DFT results

YGa₂Sb in P4/mmm, neutral antisite Y on the Sb sublattice, 32-atom cell, μi = μi(pure element); r2SCAN meta-GGA; formation energy 0.40 eV